Task: estimate the r2SCAN with HSE06 band edges result for interstitial Si (Si_i) in wurtzite BeO (P6_3mc, no. 186) (in the growth that favours it most, with chemical potentials relative to the elements of 0 eV for Si) (remark: a lower state may be missing; not checked against measurements).
Answer: charge-state +1 formation energy (E_F at the VB maximum) 7.11 eV, charge-state 0 formation energy (E_F at the VB maximum) 13.23 eV, charge-state -1 formation energy (E_F at the VB maximum) 19.85 eV and charge-state -2 formation energy (E_F at the VB maximum) 27.18 eV

Q: What does r2SCAN with HSE06 band edges give for a vanadium-for-Si substitution in beta-Si3N4 (P6_3/m, no. 176) (in the growth that favours it most, with chemical potentials relative to the elements of -1.68 eV for V and -1.6 eV for Si) (remark: an unsure finite-size correction; not checked against measurements)?
A: The charge-state -3 formation energy (E_F at the VB maximum) is 16.14 eV.